HSE06 hybrid DFT gives the (111) L12 Pt3Zr surface [Pm-3m, #221] (film thickness 6.9 Å) (remark: doubtful: it includes the strain energy of another functional's geometry) a surface energy of 2.0 J/m2.
HSE06 hybrid DFT predicts that the (100) surface of MgLaPdSi2 [I-4m2] (12.5 Å film) (remark: doubtful: it includes the strain energy of another functional's geometry) has a surface energy of 1.5 J/m2.
SevenNet-l3i5 (machine-learned potential) predicts that the (010) Cr3V4 surface [Cm, #8] (film thickness 4.3 Å) has a surface energy of 3.0 J/m2.
DFT-LDA predicts that the (100) Al4MoRu surface [Cmmm, #65] (film thickness 4.5 Å) (remark: doubtful: it includes the strain energy of another functional's geometry) has a surface energy of 1.9 J/m2.
r2SCAN+rVV10 predicts that the (101) surface of FeCu2Al4 [I4/mmm] (3.8 Å film) has a surface energy of 1.8 J/m2.
r2SCAN meta-GGA gives the (001) surface of NiCuAl [Cmcm] (3.8 Å film) a surface energy of 2.0 J/m2.
HSE06 hybrid DFT gives the (110) Pd2Pt3 surface [I4/mmm, #139] (film thickness 5.8 Å) (remark: doubtful: it includes the strain energy of another functional's geometry) a surface energy of 1.8 J/m2.
r2SCAN meta-GGA predicts that the (100) Fe5Ir surface [Cmmm, #65] (film thickness 8.1 Å) (remark: doubtful: it includes the strain energy of another functional's geometry) has a surface energy of 2.5 J/m2.
rSCAN gives the (001) BrI2Na3 surface [Immm, #71] (film thickness 13.3 Å) (remark: doubtful: it includes the strain energy of another functional's geometry) a surface energy of 0.2 J/m2.
mBEEF gives the (11-20) Al2Sc surface [P6/mmm, #191] (film thickness 6.7 Å) (remark: doubtful: it includes the strain energy of another functional's geometry) a surface energy of 1.3 J/m2.
HSE06 hybrid DFT predicts that the (110) CaHf2N4Sc surface [Imma, #74] (film thickness 9.1 Å) (remark: doubtful: it includes the strain energy of another functional's geometry) has a surface energy of 1.2 J/m2.
r2SCAN meta-GGA gives the (101) AgCoHf4 surface [P4/mmm, #123] (film thickness 9.1 Å) (remark: doubtful) a surface energy of 2.3 J/m2.